{"formula": "Al8Cr4Lu", "sg": "I4/mmm, no. 139", "xc": "r²SCAN", "density of states within about 0.4 eV of the Fermi level [states/eV per atom]": 0.530, "spin polarisation near the Fermi level [%]": -7.23}
{"formula": "Ti6CSb2", "sg": "P-62m, no. 189", "case": "neutral antimony self-interstitial, supercell size: 27 atoms", "xc": "optPBE-vdW", "density of states within about 0.4 eV of the Fermi level [states/eV per atom]": 0.760}
{"formula": "CuSr2Ba2", "sg": "P4/mmm, no. 123", "case": "gold-for-copper substitution, dopant: Au, 25%", "xc": "r²SCAN", "density of states within about 0.4 eV of the Fermi level [states/eV per atom]": 1.036}
{"formula": "α-tantalum hemicarbide", "case": "iridium-for-tantalum substitution, dopant: Ir, 5.56%", "xc": "r²SCAN+SOC", "density of states within about 0.4 eV of the Fermi level [states/eV per atom]": 0.309}
{"formula": "Pd2Si (palladium silicide)", "sg": "P4/nmm, no. 129", "xc": "r²SCAN", "density of states within about 0.4 eV of the Fermi level [states/eV per atom]": 0.165}
{"formula": "Zn2AgLa", "sg": "Pnma, no. 62", "xc": "HISS", "density of states within about 0.4 eV of the Fermi level [states/eV per atom]": 0.582}
{"formula": "Si7C5", "sg": "Pm, no. 6", "xc": "GFN1-xTB (tight binding)", "density of states within about 0.4 eV of the Fermi level [states/eV per atom]": 0.187}
{"formula": "Ru2O5", "sg": "C2/c, no. 15", "case": "chlorine-for-oxygen substitution (site 3 of 3), site fraction 1/20", "xc": "BLYP", "density of states within about 0.4 eV of the Fermi level [states/eV per atom]": 0.663}
{"formula": "Co2RuHfB", "sg": "P2/m, no. 10", "case": "iridium-for-ruthenium substitution, site fraction 1/6", "xc": "vdW-DF2", "density of states within about 0.4 eV of the Fermi level [states/eV per atom]": 0.489, "spin polarisation near the Fermi level [%]": -28.74, "net spin moment of the cell [μB]": 4.553, "largest spin moment on one atom [μB]": 0.433}
{"formula": "WAl12", "sg": "Im-3", "case": "Rh substituting for W, 1 in 4", "xc": "PBEsol", "remark": "doubtful", "density of states within about 0.4 eV of the Fermi level [states/eV per atom]": 0.300}
{"formula": "Ta3NbCr8", "sg": "P-4m2", "xc": "r²SCAN", "density of states within about 0.4 eV of the Fermi level [states/eV per atom]": 0.976, "energy of mixing from TaCr2 and NbCr2 in the Fd-3m structure [meV/atom]": -0.255}
{"formula": "NbHfTe4", "sg": "P-3m1, no. 164", "xc": "rev-vdW-DF2", "density of states within about 0.4 eV of the Fermi level [states/eV per atom]": 0.462}
{"formula": "ZrY5Sb6", "sg": "C2/m, no. 12", "case": "neutral antisite zirconium on the yttrium sublattice (site 2 of 3), supercell size: 36 atoms", "xc": "r²SCAN", "density of states within about 0.4 eV of the Fermi level [states/eV per atom]": 0.325}
{"formula": "RhY3Si3", "sg": "P-1, no. 2", "case": "bismuth-for-silicon substitution (next to 1 Rh, 1 Si and 7 Y), site fraction 1/12", "xc": "PBEsol", "density of states within about 0.4 eV of the Fermi level [states/eV per atom]": 0.573}
{"formula": "ZrCo3B2", "sg": "P6/mmm", "case": "Ga substituting for B, 1 in 12", "xc": "vdW-DF-cx", "density of states within about 0.4 eV of the Fermi level [states/eV per atom]": 0.551}
{"formula": "CuMgCa", "sg": "P21/c, no. 14", "case": "tin-for-magnesium substitution, site fraction 1/8", "xc": "r²SCAN+SOC", "density of states within about 0.4 eV of the Fermi level [states/eV per atom]": 0.504}
{"formula": "W2TaHfSi2", "sg": "Fmm2, no. 42", "case": "titanium-for-tungsten substitution, dopant: Ti, 8.33%", "xc": "r²SCAN+SOC", "density of states within about 0.4 eV of the Fermi level [states/eV per atom]": 0.588}
{"formula": "PtY2Si3", "sg": "P6/mmm, no. 191", "case": "antimony-for-silicon substitution, site fraction 1/12", "xc": "r²SCAN+SOC", "density of states within about 0.4 eV of the Fermi level [states/eV per atom]": 0.302}
{"formula": "Ga2Zn2MgBa", "sg": "P-3m1, no. 164", "case": "aluminum-for-zinc substitution, site fraction 1/18", "xc": "r²SCAN+SOC", "density of states within about 0.4 eV of the Fermi level [states/eV per atom]": 0.412}
{"formula": "Ga2Ti6C", "sg": "P-62m, no. 189", "xc": "r²SCAN", "density of states within about 0.4 eV of the Fermi level [states/eV per atom]": 0.765}
{"formula": "low-temperature orthorhombic NiLa2O4", "case": "scandium-for-lanthanum substitution, dopant: Sc, 12.5%", "xc": "PBEsol", "remark": "doubtful", "density of states within about 0.4 eV of the Fermi level [states/eV per atom]": 0.200, "spin polarisation near the Fermi level [%]": -12.17, "net spin moment of the cell [μB]": 1.977, "largest spin moment on one atom [μB]": 1.268}
{"formula": "Ti4HfN", "sg": "P-1, no. 2", "xc": "HSE06", "density of states within about 0.4 eV of the Fermi level [states/eV per atom]": 0.491}
{"formula": "RhSi2", "sg": "Cmce", "case": "neutral Si vacancy (4-fold site), 48-atom cell", "xc": "r²SCAN+D3(BJ)", "density of states within about 0.4 eV of the Fermi level [states/eV per atom]": 0.314}
{"formula": "TiRh3", "sg": "Pm-3m", "xc": "r²SCAN+SOC", "density of states within about 0.4 eV of the Fermi level [states/eV per atom]": 0.835}